DFT results

compound	space group	case	functional	remark	result	experiment
Zn2SiO4	I-42d	-	DD-r2SCANH	-	computed widest band gap in the vicinity of the Fermi level 6.442 eV; computed E_LUMO − E_HOMO 6.442 eV	Zn2SiO4 (willemite, R-3): band gap = 5.4 eV
Cu6Zn5Al	Cmmm	(010) surface, 12.6 Å film	r²SCAN	-	density of states within about 0.2 eV of the Fermi energy 0.283 states/eV per atom	-
Sc2Sb2SeS5	Pm, #6	-	rVV10	-	K_0 37 GPa	-
Mg2MoWSe8	P2	-	r²SCAN	-	density of states within about 0.4 eV of the Fermi energy 0.300 states/eV per atom; E_mix (ref. MgMoSe4 and MgWSe4, both P2/c) -0.396 meV per atom	-
Nb2C	P-3m1	(10-10) surface, 10.8 Å film	PBEsol	-	surface energy γ 3.35 J/m^2	-
K2VBr6	C2/m	(001) surface, 11.8 Å film	PBEsol+DMFT	-	largest screened d-shell local moment in the paramagnetic phase 1.129 μ_B; maximum short-time (τ = 0) d-shell moment 1.747 μ_B	-
Hf2Ti3N4	P-3m1, #164	Mn atom occupying a Ti lattice site (3-fold site), 1 in 12	PBEsol	doubtful	total magnetization of the cell 1.629 μ_B	-
Ga2AlAs3	P31m, #157	(10-10) surface, 12.0 Å film	PBEsol	-	computed band-gap energy 1.10 eV	-
Fe4Ir3Ni	C2/m	-	PBEsol	not the ground state	density of states within about 0.4 eV of the Fermi energy 1.249 states/eV per atom; DOS spin polarization near E_F 11.51 %; largest atomic spin magnetic moment 2.155 μ_B	-
Sc2RhGa3	P63/mmc	-	r²SCAN	-	lattice parameter along the a axis 5.254 Å; c-axis length 8.342 Å; crystal density 6.693 g/cm3; average nearest-neighbor distance ⟨d_NN⟩ 2.707 Å; smallest interatomic separation 2.589 Å	-
Ag8Al3	C2/m, #12	(100) surface, 8.8 Å film	HSE06	doubtful: it includes the strain energy of another functional's geometry	surface energy γ 1.07 J/m^2	-
In2Ga2S3Se3	C2, #5	(100) surface, 19.0 Å film	r²SCAN	-	VBM depth below vacuum 6.04 eV	-
Sc2Te3	P2_1/m, #11	-	WC	doubtful: the gap is so narrow that the bands may be inverted	effective mass of electrons 0.65 m0	-
NaTl2AlF6	Fm-3m, #225	(110) surface, 5.9 Å film	LDA	-	electron affinity χ 3.05 eV	-
Sn2Ge5	P-1	Sb substituting for Ge (site 2 of 5), 1 in 20	optB86b-vdW	-	density of states within about 0.4 eV of the Fermi energy 0.176 states/eV per atom	-
V2AlC MAX phase	P6_3/mmc, #194	Cu atom occupying a vanadium lattice site, 1 in 16	LDA	doubtful: it includes the strain energy of another functional's geometry	substitution energy E_sub 2.71 eV	-
Y5Si3	P6_3/mcm, #193	Co atom occupying a Si lattice site, 1 in 12	PET-OMat-S (machine-learned potential)	-	substitution energy E_sub 2.05 eV	-
rhombohedral BiFeO3	-	Li atom occupying a Fe lattice site, 1 in 8	r²SCAN	-	total magnetization of the cell 3 μ_B; largest atomic spin magnetic moment 3.876 μ_B	-
Y3Ge2Si2	C2/m	(001) surface, 20.0 Å film	HSE06	-	E_vac − E_F 2.92 eV	-
Ge3S2I2	C2/m, #12	-	rVV10	-	volume 28.7 Å³/atom	-
GaAl5	P-6m2, #187	-	HSE06	-	computed band-gap energy 0.00 eV	-
KN2O2SF5	P2_1/m, #11	-	LDA	-	computed widest band gap in the vicinity of the Fermi level 3.403 eV; computed E_LUMO − E_HOMO 3.403 eV	-
Pt3Cu2	P-3m1, #164	(10-10) surface, 9.4 Å film	LDA	-	E_vac − E_F 5.44 eV	-
ZrW2O8	P-3m1, #164	-	rVV10	doubtful	m_h* (harmonic average over directions) 2.919 m0	-
Ti4CO	I4_1md, #109	(110) surface, 4.9 Å film	LDA	-	density of states within about 0.2 eV of the Fermi energy 1.379 states/eV per atom	-
LuNbO4	P2/c	-	PBEsol	-	volume 11.7 Å³/atom	-
ZrSnS4	Pmc2_1, #26	free-standing 2D crystal, 1 layer	rVV10	-	computed lowest direct band-gap energy E_dir 0.748 eV	-
Cd2HgSSe2	Cmc2_1, #36	(110) surface, 12.8 Å film	HISS+SOC	-	electron affinity χ 4.33 eV	-
La4Bi3Te	I4/mmm, #139	Fe atom occupying a Bi lattice site (site 1 of 2), 1 in 12	PBEsol	-	substitution energy E_sub 4.12 eV	-
Ca2Li8AsP3	Pm, #6	-	LMBJ	-	m_h* (harmonic average over directions) 0.493 m0	-
Hf3Te2	I4/mmm, #139	Cu atom occupying a Hf lattice site (13-fold site), 1 in 15	r2SCAN+rVV10	-	lattice parameter along the a axis 3.687 Å; c-axis length 18.18 Å; mean distance between the dopant and its 13 nearest neighbours 3.248 Å; relative change in mean atomic volume -0.184 %	-
CaAg2GeS4	I222	-	r²SCAN	-	photon energy at which the absorption coefficient reaches 10 μm⁻¹ 2.791 eV; reflectance R at λ = 589 nm 23.54 %; optical constant n at 589 nm 2.884; imaginary part of the refractive index at 589 nm 0.052; optical constant n at 193 nm 2.241; imaginary part of the refractive index at 193 nm 1.807	-